WPd6In (space group P4/mmm), neutral W vacancy, 32-atom cell, from the pure elements | r²SCAN | formation energy: -0.52 eV
Ba2LaFeO6 (space group Fm-3m), neutral O interstitial, 30-atom cell, from the pure elements | PBEsol (remark: not the ground state) | formation energy: 0.88 eV
CuAuSn (space group F-43m), neutral Sn vacancy, 24-atom cell, from the pure elements | PBEsol | formation energy: 2.01 eV
S$_2$Se$_2$V$_5$ (space group C2/m, No. 12), neutral S-on-Se antisite, 27-atom cell, from the pure elements | r²SCAN | formation energy: -0.64 eV
Ba2MgSbO6 (space group Fm-3m), neutral Sb interstitial, 30-atom cell, from the pure elements | r²SCAN | formation energy: 0.20 eV
Se$_{10}$Sn$_2$TiZr$_2$ (space group C2/m, No. 12), neutral missing Se atom (next to 2 Ti and 1 Zr), 30-atom cell, from the pure elements | LDA | formation energy: 2.17 eV
Mo$_2$TaW$_5$ (space group I4/mmm, No. 139), neutral Mo-on-W antisite (next to 8 W), 32-atom cell, from the pure elements | r²SCAN | formation energy: 0.02 eV
S$_2$Se$_2$SnZr (space group Cm, No. 8), neutral Sn-on-Zr antisite (site 2 of 2), 24-atom cell, from the pure elements | LAK (remark: doubtful: it includes the strain energy of another functional's geometry) | formation energy: 3.62 eV